First-principles data

1. hydroxylated (010) surface of β-Ga2O3 with terminal and bridging OH densities of 5.8 and 5.8 nm⁻², respectively, reaction OH* + aniline → NHPh* + H2O (surface group's replacement), 1.37 nm² surface cell: transition-state theory on ωB97M-V//r2SCAN+rVV10 (remark: not checked against measurements; a higher saddle may lie on the way; the barrier may be largely the molecule's release from another site; the products lie above the transition state) log k (base 10, s⁻¹) referenced to the adsorbed state, T = 100 °C -0.5, log k (base 10, s⁻¹) referenced to the adsorbed state, T = 200 °C 2.3, log k (base 10, s⁻¹) referenced to the adsorbed state, T = 300 °C 4.2, log k (base 10, s⁻¹) referenced to the adsorbed state, T = 400 °C 5.5
2. aluminum (Al) (space group Fm-3m), fully relaxed (111)[-1-12] shear deformation: RPBE (remark: past the first instability in r2SCAN) Cauchy shear stress at 17.5% shear strain 4.40 GPa, Cauchy shear stress at 21% shear strain 4.65 GPa, Cauchy shear stress at 22.4% shear strain 4.66 GPa, Cauchy shear stress at 24.5% shear strain 4.62 GPa, Cauchy shear stress at 28% shear strain 4.41 GPa
3. nickel monosilicide (NiSi) (space group Pnma), unsupported Ø 0.6 nm nanowire with [010] axial orientation, made, 8 atoms/cell, cell formula Ni4Si4, 300 K, I ∥ wire axis: DFT-r2SCAN (remark: not checked against measurements) ballistic-limit conductance (chemical potential shift Δμ = -0.2 eV) 1.59 G₀, ballistic-limit conductance (chemical potential shift Δμ = -0.1 eV) 2.75 G₀, ballistic-limit conductance (chemical potential shift Δμ = +0.1 eV) 4.72 G₀, ballistic-limit conductance (chemical potential shift Δμ = +0.2 eV) 2.97 G₀
4. amorphous multicomponent oxide with In, Ga and Zn cations in a mole ratio of 1:1:4, Zn atom (bonded to 5 O; 3.73 Å from the defect) at an O vacancy holding one H (charge +1; as H on metal; the missing O was bonded to 4 Zn; nearest metals Zn at 1.9 Å, Zn at 2.1 Å, Zn at 2.4 Å, Zn at 2.8 Å and Zn at 2.9 Å): DFT-r2SCAN (remark: not checked against measurements; a learned potential made the glass; without the cell's charged background, about 0.2 eV higher per unit of positive charge; with the core hole its sign may differ) Zn 1s binding energy shift in the initial-state approximation, relative to the Zn mean in the pristine film 0.17 eV, defect-induced initial-state shift in the Zn 1s binding energy of the same atom 0.00 eV
5. gas-phase reaction Pt(CH3)3Cp → Pt(CH3)Cp + C2H6: optB88-vdW//PBE0-D3(BJ) (remark: the same calculation in ωB97M-V missed its lab check on main-group barriers) enthalpy barrier at 298 K for one step 182.4 kJ/mol
6. the reaction Cu(iPr-amd)* → Cu* + iPr-amd* on Al-terminated θ-CuAl2(001) precovered with 3.8 CH3 per nm², 1.83 nm² cell, iPr-amd: N,N'-diisopropylacetamidinate: r2SCAN+rVV10//rev-vdW-DF2 (remark: the same calculation in rev-vdW-DF2 missed its lab check on clean surfaces' barriers; the surface itself rearranges; the layer rearranges into a lower form than its reference; the search may have missed a lower arrangement of the layer) forward barrier Ea,fwd, referenced to the adsorbed reactant 0.88 eV, apparent activation energy relative to the gas-phase reactant -4.15 eV, ΔETS relative to the clean surface (gas-phase reference for both) -0.22 eV
7. amorphous gallium zinc oxide with an atomic Ga:Zn ratio of 1:2, O atom (bonded to 2 Ga and 2 Zn; 2.93 Å from the defect) at an O vacancy holding one H (charge +1; as H on metal; the missing O was bonded to 2 Ga and 2 Zn; nearest metals Ga at 1.7 Å, Zn at 2.5 Å, Zn at 2.7 Å, Zn at 3.4 Å and Ga at 3.6 Å): LAK on r2SCAN geometries (remark: such values missed their lab check; a learned potential made the glass; includes a lasting rearrangement of the glass) NQCC C_Q for ¹⁷O 2.55 MHz
8. amorphous Al2O3 surface with an OH density of 7.2 nm⁻², inhibitor layer of 1-octanethiol (bound by OctSH + OH* → C8H17S* + H2O), 1.11 nm² supercell: rev-vdW-DF2//r2SCAN+rVV10 (remark: r2SCAN+rVV10 missed its lab check on layers' densities and losses; one patch of a glass that a learned potential made; the full layer is unfavourable at 200 °C and 100 Pa; the slab has a lower form) ΔE per molecule added, θ = 3.6 → 4.5 nm⁻² 0.34 eV, ΔE per molecule added, θ = 4.5 → 5.4 nm⁻² 0.33 eV
9. amorphous multicomponent oxide with In, Ga and Zn cations in a mole ratio of 3:1:1, Zn atom (neighbours O at 1.90, 1.92, 2.07 and 2.11 Å; nearest metal In at 3.08 Å; 4.74 Å from the defect) at an O vacancy holding two H (charge +1; as two H on metals; the missing O was bonded to 1 In and 3 Zn; nearest metals Zn at 2.0 Å, Zn at 2.1 Å, In at 2.2 Å, Zn at 2.8 Å and Zn at 3.3 Å): HSE06 on r2SCAN geometries (remark: a learned potential made the glass; the structure isn't a minimum in HSE06; the isotropic part lacks core polarization; this form is never the stable one in HSE06) isotropic ⁶⁷Zn hyperfine coupling constant -6.3 MHz, ⁶⁷Zn hyperfine principal value (smallest in magnitude) -4.6 MHz, intermediate-magnitude principal value of the ⁶⁷Zn hyperfine tensor -6.6 MHz, ⁶⁷Zn hyperfine coupling Azz (largest-magnitude principal value) -7.6 MHz
10. W-O bond breaking by OH⁻(aq) in WO3 modeled as a WO2(OH)-OWO2OH cluster, with 6 extra water molecules treated explicitly, 1 mol L⁻¹ etchant, via hydrolysis: LC-ωPBE-D3(BJ)/SMD//B3LYP-D4 (remark: this method missed its lab check; the change with temperature is unreliable; the metal has fewer neighbors than in many solids, so may react far more easily than its film; the metal may hold too few waters; ωB97M-V's barriers on metals are below measured ones; forms with a further bridge, which can be much lower, were left out) common logarithm of the transition-state theory (TST) rate per bond per second in 1 molar etchant at 80 °C 10.3
11. transition state 1 in the aqueous-phase Si–O scission of the SiO2 model cluster Si(OSiH3)2F-OSiH3 by HCl, 3 further explicit waters, etchant at 1 mol/L, its parts already together, associative path; at this point: Si-Cl forms: ωB97M-V/SMD//B3LYP-D4 WBI of the Si–O bond to the leaving group 0.69, central Si atomic charge (IAO) 1.85 e, q_IAO(leaving O) -1.00 e, Wiberg bond order (WBO) of the forming silicon–chlorine bond 0.39
12. antipolar orthorhombic (Pbca) Hf0.5Zr0.5O2 where Ge occupies 6.25% of the cation sites and uncompensated vacancies occupy 1.56% of the O sites, cell and ions relaxed to zero stress, single Hf15Zr15Ge2O63 SQS cell: r2SCAN+rVV10 (remark: not checked against measurements) short lattice constant of the pseudocubic cell 5.008 Å, bpc (apc ≤ bpc ≤ cpc) 5.068 Å, longest pseudocubic lattice constant 5.229 Å
13. rock-salt TaC (space group Fm-3m), r2SCAN structure: LAK vF (Fermi-surface average) 10.6 ×10⁵ m/s
14. La on the Hf sublattice at the 180° domain boundary on (010) in polar orthorhombic HfO2 (Pca2_1, No. 29), Pbca-like wall, tetragonal mode reversed, polar layers in registry, charge state -1, defect at (0, 0, 0) in the nonpolar parent cell, one defect per 53 Å² of wall: r2SCAN+rVV10 (remark: not checked against measurements; uncorrected for its images' field, which can attract the wall) Eb to the domain wall (positive if attractive) 0.082 eV, magnitude of the energy change of the defect from one domain to the other 0.000 eV
15. the gas-phase dissociation SiH(OMe) → SiH + OCH3: ωB97M-V//ωB97X-D3(BJ) (remark: not checked against measurements) bond dissociation energy at 0 K 4.66 eV
16. O-transfer step from adsorbed WOF to the W(110) surface, WOF* → WF* + O*: harmonic transition-state theory on rev-vdW-DF2 (remark: this method missed its lab check on barriers) log10 kf(200 °C) in s⁻¹ 4.2, log10 kf(300 °C) in s⁻¹ 5.8, log10 kf(400 °C) in s⁻¹ 6.9, log10 of the reverse reaction rate per site in s⁻¹ at unit coverages and 300 °C 4.4